First-principles data

Zr₆PdSi₂ (#189)
functional: rev-vdW-DF2
DOS within ~0.2 eV of EF: 1.025 states/eV per atom

In2Si2O7 (C2/m), -0.8% uniaxial strain along [010]
functional: GW (G₀W₀@r2SCAN)
calculated VBM–CBM gap: 5.31 eV

ordered Sn₀.₁₂₅Si₀.₈₇₅ (#25)
functional: LAK
calculated VBM–CBM gap: 0.80 eV

ordered Mg₀.₇₅Hg₀.₂₅Te (#215), at p = 6 GPa
functional: DFT (PBEsol)
mean atomic volume: 29.7 Å³/atom

MoSn2 (I4/mcm)
functional: PET-OMAD-S (machine-learned potential)
mean atomic volume: 20.3 Å³/atom

Hf₄GaSnN₂ (#187)
functional: DFT (r2SCAN)
DOS within ~0.2 eV of EF: 0.378 states/eV per atom

ScBi2SbS6 (P1), +1.2% uniaxial strain along [001]
functional: MVS
calculated VBM–CBM gap: 2.26 eV

HgZn2Se3 (Imm2)
functional: DFT (PBEsol)
me*: 0.04 m_e

gamma TiAl, sheared by +3.6% between the [001] and [110] axes
functional: PET-OMAD-S (machine-learned potential)
remark: without LO-TO splitting
highest optical phonon frequency at Γ: 318 cm-1

Na₂TlPS₄ (#121)
functional: SG4
remark: doubtful
hole effective mass (harmonic mean over directions): 0.754 m_e

CsAcTeSe (#160), uniaxially strained by +1% along [11-20]
functional: hybrid DFT (HSE06)
calculated minimum direct band gap: 3.078 eV

Ti₂RuMoC₄ (#10)
functional: PET-MAD-S 1.6 (machine-learned potential)
mean atomic volume: 10.1 Å³/atom

CsBrF₆ (#166), with the lattice vectors of CsClF₆
functional: DFT (r2SCAN)
⟨dNN⟩: 2.045 angstrom
mean distance d_avg of the 6 nearest atoms from the Br site: 1.879 angstrom

FrTlIBr (#10)
functional: mBEEF
enthalpy of formation: -1.40 eV/atom

Ca₂PtAu (#225)
functional: OFR2
calculated VBM–CBM gap: 0.00 eV

InGeBiS (#156)
functional: mBEEF
calculated minimum direct band gap: 0.599 eV